When ordered Ge₀.₄Si₀.₆ [C2/m, #12] is calculated with LAK, the mean electron mass is 0.27 m_e.